First-principles data

When stishovite (SiO2) (space group P42/mnm, no. 136) is calculated with WC (remark: doubtful: it includes the strain energy of another functional's geometry), the total energy with respect to the P3221 structure is 79.73 meV/atom.

When α-quartz GeO2 is calculated with PBE, the total energy with respect to the P3221 structure is 0.00 meV/atom.